Nd2O3 (neodymium oxide) (P-3m1, No. 164) by DFT-r2SCAN -> m_pol (holes) 3.9 m_e
TiSn4O10 (P-1, No. 2) by DFT-r2SCAN -> m_pol (holes) 3.4 m_e
KZnSb (P63/mmc) by r2SCAN+rVV10 and r2SCAN -> m_pol (holes) 0.36 m_e
MgGa2SnAs4 (I-42m, No. 121) by r2SCAN+rVV10 and r2SCAN -> m_pol (holes) 0.43 m_e
Ba2GeS5 (Cm, No. 8) by r2SCAN+rVV10 and r2SCAN -> m_pol (holes) 3.0 m_e
I-copper tungsten sulfide by r2SCAN+rVV10 and r2SCAN -> m_pol (holes) 1.3 m_e
Ca7NbSi2N9 (P2_1/m, No. 11) by DFT-r2SCAN -> m_pol (holes) 3.2 m_e
wurtzite-stannite Cu2CdGeS4 (Pmn21) by DFT-r2SCAN -> m_pol (holes) 0.94 m_e
ZnIn2TeS3 (P1) by r2SCAN+rVV10 and r2SCAN -> m_pol (holes) 0.56 m_e
Ruddlesden–Popper Sr3Ti2O7 (I4/mmm, No. 139) by DFT-r2SCAN -> m_pol (holes) 6.3 m_e
anatase TiO2 (I41/amd) by DFT-r2SCAN -> m_pol (holes) 3.5 m_e
Ga4GeSb2Te (I-42m, No. 121) by r2SCAN+rVV10 and r2SCAN -> m_pol (holes) 0.26 m_e
Mg2Cd2Te3Se (C2, No. 5) by r2SCAN+rVV10 and r2SCAN -> m_pol (holes) 0.71 m_e
InGa2As3 (Cc) by r2SCAN+rVV10 and r2SCAN -> m_pol (holes) 0.38 m_e
Cu2InAlSe3S (P1, No. 1) by DFT-r2SCAN -> m_pol (holes) 0.94 m_e
CaInAlS4 (Cmcm) by DFT-r2SCAN -> m_pol (holes) 4.9 m_e